Crystal  Symmetry  Case  Theory  Remark  τ_true(γ = 24.5%) [GPa]  τ_true(γ = 26.2%) [GPa]  τ_true(γ = 28%) [GPa]  τ_true(γ = 31.5%) [GPa]
HfB2  P6/mmm  AlB2-type structure, in shear on (0001) along [1-100], other stresses relaxed  RPBE  past the first instability in r2SCAN  39.5  39.8  39.4  38.4